DFT results

| Compound | Case | Theory | Remark | Schottky barrier height change for electrons relative to the clean interface [eV] |
|---|---|---|---|---|
| H as an interstitial at the interface of MoSi2(001) on Si(110) | 0.8×10¹⁴ per cm² | r2SCAN | an idealized interface; this method failed its lab check | -0.02 |
| Se_N at the Pd(001)/GaN(0001) interface | 1.42×10¹⁴ cm⁻² | HSE06 | a coarse k-mesh; a lone dopant may differ; an idealized interface; the same calculation in r2SCAN failed its lab check on Si and Ge | -0.21 |
| phosphorus replacing germanium at the interface between NiGe(010) and Ge(001) | 1.55×10¹⁴ cm⁻² | HSE06 | a coarse k-mesh; a lone dopant may differ; an idealized interface; the same calculation in r2SCAN failed its lab check | -0.01 |
| arsenic replacing silicon at the interface between MoSi2(110) and Si(001) | 1.12×10¹⁴ cm⁻² | r2SCAN | an idealized interface; this method failed its lab check | -0.05 |
| Bi in place of Ge at the interface of NiGe(101) on Ge(111) | 0.9×10¹⁴ per cm² | r2SCAN | an idealized interface; this method failed its lab check | 0.02 |
| carbon replacing silicon at the interface between ZrSi2(010) and Si(001) | 0.42×10¹⁴ cm⁻² | r2SCAN | another sort of site lies lower; an idealized interface; this method failed its lab check | 0.03 |
| In in place of Si at the interface of ZrSi(001) on Si(111) | 1.95×10¹⁴ per cm² | r2SCAN | an idealized interface; this method failed its lab check | 0.33 |
| Si in place of Ga at the interface of Pd(001) on GaAs(001) | 1.56×10¹⁴ per cm² | HSE06 | a coarse k-mesh; a lone dopant may differ; an idealized interface; the same calculation in r2SCAN failed its lab check on Si and Ge | -0.08 |